3C-silicon carbide [No. 216], substitutional B impurity at the C site (B_C), 3C polytype, +1 charge state, S = 1, approximately C_3v symmetry
functional: PBEsol on HSE06 geometries
remark: the ground state is unsure
spin population summed over all B atoms: 0.46 electrons
spin population summed over all C atoms: 1.16 electrons
spin population summed over all Si atoms: 0.38 electrons

diamond cubic Si [Fd-3m], B on Si's site next to a vacancy of Si, charge 0, spin 1/2, about Cs symmetry
functional: HSE
spin population summed over all B atoms: 0.01 electrons
spin population summed over all Si atoms: 1.00 electrons

cubic boron nitride, B monovacancy (V_B), net charge -1, S = 1 spin state, roughly Cs-symmetric
functional: PBEsol on HSE06 geometries
remark: not a gapped ground state in this method
spin population summed over all B atoms: 0.04 electrons
spin population summed over all N atoms: 1.96 electrons